DFT results

PBE gives a neutral Hf-on-Nb antisite in HfNbCN (R3m) (28-atom cell) a density of states within about 0.4 eV of the Fermi level of 0.288 states/eV per atom.